Simulation summary

| formula | symmetry | method | result | experiment |
|---|---|---|---|---|
| LuPtN | F-43m | r2SCAN+rVV10 | formation energy -0.55 eV per atom | - |
| GaN | R3m, no. 160 | G0W0 with spin-orbit coupling | calculated bandgap energy 3.41 eV | GaN (cubic): band gap 3.28 eV (direct, extrapolated to 0 K) |
| Ga(110) surface | Pnnm, no. 58 | r2SCAN meta-GGA | surface formation energy 0.55 J m-2 | Ga (Cmce): mean surface energy 0.77 J/m² (293 K) |
| TaW2 | P-3c1, no. 165 | r2SCAN meta-GGA | atomic volume 16.8 Å³/atom | - |